Within r2SCAN+rVV10 shifted to the HSE06 gap, LiSn2BrCl4 in C2/m is found to have an onset of direct absorption at 1 per μm of 3.48 eV, a theoretical onset above band gap of 0.05 eV, an onset of direct absorption at 10 per μm of 3.87 eV, a direct absorption at 589 nm of 0.00 per μm and an efficiency of an ideal solar cell 0.5 μm thick by direct absorption of 1.4 %. Within r2SCAN+U, VCa4F10 in C2/m is found to have a mean Bader charge (Ca) of 1.69 e, a mean Bader charge (V) of 1.66 e and a mean Bader charge (F) of -0.84 e. IrCoCa2O6 in P21/c was studied in r2SCAN+U, where its nearest neighbours (Ir–O) equals 1.93 Å, its nearest neighbours (Co–O) equals 2.05 Å and its nearest neighbours (Ca–O) equals 2.31 Å. MnHgK2Cl6 in P-1 was studied in r2SCAN+U+rVV10, where its distance to the next valence band of its spin equals 0.49 eV.